At the rev-vdW-DF2 level, SiI$_3$OH adsorbed on the Si-terminated Mo$_5$Si$_3$(110) surface shows a shortest I-Mo distance (adsorbate I, surface Mo) of 2.82 angstrom, an adsorbate O–H bond length of 0.99 angstrom, an adsorbate O–Si bond length of 1.62 angstrom and a longest Si-I bond length in the adsorbate of 2.65 angstrom.
According to rev-vdW-DF2, atomic I adsorbed on Mo/Si-terminated tetragonal MoSi2(110) has a shortest I-Mo distance (adsorbate I, surface Mo) of 2.77 angstrom.